## GaAs [#216], V_Ga at the Ga core of the Lomer edge dislocation, Burgers vector 1/2⟨110⟩, line along ⟨110⟩, glide plane (001), core structure: 5/7 ring, one defect per 16.0 Å of line
r2SCAN results
remark: the crystal between the cell's cores is strongly sheared; a neighbour fills the vacancy at the core or in the bulk
distance from the dislocation core center to the most stable site, q = +3: 3.5 Å